Computed values

At the r²SCAN level, triclinic AuInTe2 (space group P1) ((001) plane strained biaxially by -0.8%) shows a lowest zone-centre optic mode frequency (negative when imaginary) of 23.17 cm-1.

According to r²SCAN, orthorhombic Y2ScInN4 (space group Cmmm) ((001) plane strained biaxially by -1.2%) has a lowest zone-centre optic mode frequency (negative when imaginary) of 93.66 cm-1.

According to r²SCAN, orthorhombic Ag2ZnSiS4 (space group Pmn21) ((001) plane strained biaxially by +1%) has a lowest zone-centre optic mode frequency (negative when imaginary) of 34.66 cm-1, an ε∞ (isotropic average) of 5.776 and a mean long-wavelength refractive index of 2.403.

At the PBEsol level, rhombohedral LuSc3O6 (space group R3) shows a lowest zone-centre optic mode frequency (negative when imaginary) of 155.1 cm-1, an ε∞ (isotropic average) of 4.708, a mean long-wavelength refractive index of 2.170 and a refractive index difference ne − no of -0.077.

At the PET-MAD-S 1.6 (machine-learned potential) level, Cu3Au-type Pt3In shows a lowest zone-centre optic mode frequency (negative when imaginary) of 103.5 cm-1.

At the MACE-MPA-0 (machine-learned potential) level, V2Mo3 (space group R-3m) shows a lowest zone-centre optic mode frequency (negative when imaginary) of 199.1 cm-1.

At the GFN1-xTB (tight binding) level, trigonal Ga5AlP4As2 (space group P3m1) (-2% uniaxial deformation along [11-20]) shows a lowest zone-centre optic mode frequency (negative when imaginary) of 32.82 cm-1.

According to r²SCAN, monoclinic InBiO4 (space group P2/c) has a lowest zone-centre optic mode frequency (negative when imaginary) of 105.4 cm-1.